Computed values

a-InZnO (In:Zn = 1:3), Zn atom (neighbours O at 1.92, 1.95 and 1.98 Å; H at 1.63 Å; nearest metal Zn at 2.82 Å; 1.63 Å from the defect) at an O vacancy holding two H (charge +1; as two H on metals; the missing O was bonded to 1 In and 3 Zn; nearest metals Zn at 1.9 Å, Zn at 2.1 Å, Zn at 2.2 Å, In at 2.4 Å and Zn at 3.0 Å) by DFT (r2SCAN) (remark: a learned potential made the glass; the structure isn't a minimum in HSE06; this form is never the stable one in HSE06) -> s-orbital spin population in the atom's PAW sphere 0.006 electrons, p-projected spin density integrated over the atomic PAW sphere 0.018 electrons, nd↑ − nd↓ in the atom's PAW sphere 0.020 electrons